Calculated properties

Crystal  Symmetry  Case  Theory  Result
BeCd3S2Te2  Pm  (001)-plane biaxial strain: -0.75%  HSE06  maximum first-shell bond length around tellurium 2.862 Å; strain along the (001) plane normal 0.540 %
C6H8B2Te4  P-1  -  HSE06+D3  maximum first-shell bond length around tellurium 1.666 Å
C10H10O4Te2  P-1  at 1.5 gigapascals  HSE06+D3  maximum first-shell bond length around tellurium 2.136 Å; dilatation ΔV/V -9.458 %
Ag3Se4Te  Cmmm  uniaxial strain ε = +1% along [001]  r²SCAN  maximum first-shell bond length around tellurium 2.811 Å
Pt2S2SeTe  P21/m  at 1 GPa  r2SCAN+D3(BJ)  maximum first-shell bond length around tellurium 2.663 Å; dilatation ΔV/V -3.992 %
Ta2Te3  C2/m  +1% biaxial strain in the (001) plane  r2SCAN+D3(BJ)  maximum first-shell bond length around tellurium 2.897 Å; strain along the (001) plane normal -0.218 %
HgMg4PbSe4Te2  Cm  (010)-plane biaxial strain: -1.5%  HSE06  maximum first-shell bond length around tellurium 3.131 Å; strain along the (010) plane normal 1.808 %
C8H6N2O2Te4  P-1  (010)-plane biaxial strain: -3%  r2SCAN+D3(BJ)  maximum first-shell bond length around tellurium 2.079 Å; strain along the (010) plane normal 1.476 %
C12H8N2Te4  P-1  (001)-plane biaxial strain: -1%  r2SCAN+D3(BJ)  maximum first-shell bond length around tellurium 2.064 Å; strain along the (001) plane normal -0.754 %
C5H8Te3  C2/c  at 4 gigapascals  HSE06+D3  maximum first-shell bond length around tellurium 2.153 Å; dilatation ΔV/V -23.61 %
MoSeTe  Cm  -1.5% biaxial strain in the (100) plane  r2SCAN+rVV10  maximum first-shell bond length around tellurium 2.713 Å; strain along the (100) plane normal 0.801 %
Ga2SeTe2  Imm2  -  HSE06  maximum first-shell bond length around tellurium 2.670 Å
Mg2Se2Sn3Te3  Immm  (001)-plane biaxial strain: +1.5%  HSE06  maximum first-shell bond length around tellurium 3.179 Å; strain along the (001) plane normal -0.896 %
Sc2Se2Te  Immm  (001)-plane biaxial strain: +1%  HSE06  maximum first-shell bond length around tellurium 2.911 Å; strain along the (001) plane normal -0.754 %
GePb2SSn2Te4  Imm2  (001)-plane biaxial strain: -0.5%  r²SCAN  maximum first-shell bond length around tellurium 3.474 Å; strain along the (001) plane normal 0.035 %
SnTeS4  P-1  -0.5% biaxial strain in the (100) plane  r2SCAN+D3(BJ)  maximum first-shell bond length around tellurium 2.881 Å; strain along the (100) plane normal 0.238 %